Calculated properties

Compound	Symmetry	System	Theory	Theoretical band gap [eV]
GaAlBSb3	Imm2	-	LAK	0.39
MgCdZnTe3	Imm2	(100) surface, 8.9 Å film	DFT-LDA	1.61
RuAl8	I4/mmm	-	HSE	0.00
CsLiCdTe2(100) slab	I-4m2	9.2 Å film	HSE	2.63
Y2ZnAl(110) slab	Fm-3m	5.0 Å film	HSE	0.00
LaYCu2Si2	-	(11-20) film, about 8 Å thick (on the ordered crystal's own axes), with Au for the outermost Cu	HSE	0.00
Pd3V2S8	P-3m1	sheet, 2 layers	vdW-DF	1.50
Au8Ge(110) slab	I4/mmm	18.5 Å film	HSE03	0.00
CuIn2AsSe2	I-4m2	(100) surface, 4.2 Å film	GGA-PBEsol	0.54
MnNi6In	P4/mmm	-	GGA-PBEsol	0.00
La5Ag4	C2/m	(010) surface, 4.0 Å film	HSE03	0.00
Sr2LiAgTe2F2	P-4m2	-	RS-DDH	3.06